Calculated properties

Zr3Ni3Bi4 [I-43d], spin-restricted
functional: DFT-PBE
volumetric mass density: 10.38 g/cm^3
cohesive energy (E_coh): 4.64 eV/atom

LiTlO2 [I41/amd]
functional: DFT-HSE06
calculated minimum direct energy gap: 2.51 eV